First-principles data

Within PBE, a neutral V_Hf center in CrHfN3Nb (space group No. 156) (24-atom cell) (remark: doubtful: the cells may differ in a second way, such as a distortion that only some of them made, so their differences needn't come from the stated change) is found to have a N(E) within ~0.4 eV of E_F of 0.302 states/eV per atom, a near-E_F spin polarization of 0.41 %, a total spin magnetic moment of the cell of 9.989 μB and a maximum spin magnetic moment on a single atom of 2.135 μB. Within r²SCAN, a P_N center in MoN3W2 (space group No. 155) (1 in 12) is found to have a N(E) within ~0.4 eV of E_F of 0.482 states/eV per atom. A Ni_Fe center (12-fold site) in diiron arsenide (Fe2As) (space group No. 129) (1 in 16) was studied in r²SCAN, where its N(E) within ~0.4 eV of E_F equals 0.791 states/eV per atom, its near-E_F spin polarization equals -35.40 %, its total spin magnetic moment of the cell equals 37.11 μB and its maximum spin magnetic moment on a single atom equals 2.789 μB. A Sn_Si center (site 2 of 2) in Si4TaTi3 (space group No. 47) (6.25% Sn) was studied in r²SCAN, where its N(E) within ~0.4 eV of E_F equals 0.551 states/eV per atom. Within PBEsol, Au substituting for Pd in Heusler LiPd2Ge (space group Fm-3m) (1 in 16) is found to have a N(E) within ~0.4 eV of E_F of 0.442 states/eV per atom. Within PBEsol, a Mn_Cu center (site 2 of 4) in Ag2Au3Cu7 (space group No. 115) (14.3% Mn) is found to have a N(E) within ~0.4 eV of E_F of 0.357 states/eV per atom, a near-E_F spin polarization of -27.18 %, a total spin magnetic moment of the cell of 4.271 μB and a maximum spin magnetic moment on a single atom of 3.881 μB. A Pd_Co center in CoFe3 (space group No. 123) (25% Pd) was studied in PBE, where its N(E) within ~0.4 eV of E_F equals 0.653 states/eV per atom, its near-E_F spin polarization equals -33.55 %, its total spin magnetic moment of the cell equals 37.29 μB and its maximum spin magnetic moment on a single atom equals 2.751 μB. TiCo2Be (space group Fm-3m) was studied in r²SCAN, where its N(E) within ~0.4 eV of E_F equals 0.218 states/eV per atom. Within GFN1-xTB (tight binding), an O_N center (site 1 of 2) in B3N2P (space group No. 156) (12.5% O) is found to have a N(E) within ~0.4 eV of E_F of 0.054 states/eV per atom. FeNiB2 (space group Pmn21) was studied in revPBE, where its N(E) within ~0.4 eV of E_F equals 0.495 states/eV per atom. Within r2SCAN+rVV10, Cd substituting for Zn in C15 ZrZn2 (space group Fd-3m) (1 in 16) (remark: doubtful) is found to have a N(E) within ~0.4 eV of E_F of 0.917 states/eV per atom. BiSb3Te6 (space group No. 8) was studied in r²SCAN, where its N(E) within ~0.4 eV of E_F equals 0.116 states/eV per atom.